Simulation summary

Formula  Space group  Case  Method  Remark  Result
monoclinic PtFeTe4  P2/m  -  PBEsol  -  average volume per atom 23.1 A^3/atom
monoclinic BiSO3F  P21/m  (010) facet, 7.1 Å film  HSE12+SOC  -  theoretical band gap E_g 3.86 eV
rhombohedral Au3BaSi  R3m  (11-20) facet, 13.5 Å film  LDA  doubtful: the cells may differ in a second way, such as a distortion that only some of them made, so their differences needn't come from the stated change  DOS within ~0.2 eV of E_F 0.381 states/eV per atom
tetragonal Pt14MoNb  P4/mmm  -  r²SCAN  -  unit-cell parameter a 5.560 Å; lattice parameter c 7.953 Å
monoclinic Ir3Co5Ti4  Pm  -  PBEsol  -  average distance d_avg from Ir to the 12 nearest atoms 2.619 Å; average distance d_avg from Co to the 12 nearest atoms 2.607 Å
Ti2Ag  I4/mmm  Na substituting for Ag, 1 in 9  r²SCAN  -  unit-cell parameter a 2.914 Å; lattice parameter c 12.20 Å; mean dopant-site bond length (CN = 12) 2.965 Å; lattice volume change on a per-atom basis 1.139 %
monoclinic SnTi2HfS8  P2/m  Hf_i^{0}, 24-atom cell  HSE06+D3(BJ)  -  theoretical electronic gap between occupied and empty levels 0.000 eV
rhombohedral AlGa2Ca4  R-3m  (10-11) facet, 4.4 Å film  LDA  -  E_vac − E_F 2.57 eV
rhombohedral Zr4Hf3N7  R3  Se_N (site 2 of 3), 1 in 14  HSE06  -  DOS within ~0.4 eV of E_F 0.292 states/eV per atom
Ga6Al2P3As5  Pm  neutral As vacancy (site 1 of 5), 32-atom cell  HSE06  doubtful: the run may have ended in a false, metastable or unconverged electronic or spin state  theoretical largest spacing between adjacent energy levels near the Fermi level 0.576 eV; net magnetic moment of the simulation cell (spin only) 0.000 Bohr magnetons; maximum atom-resolved spin moment 0.000 Bohr magnetons
Cm3CdO4  Pm-3m  -  PBEsol  not the ground state  bulk modulus 131 GPa
rhombohedral HgNa2K2As2  R-3m  -  r²SCAN+D4+SOC  -  formation energy -0.51 eV/atom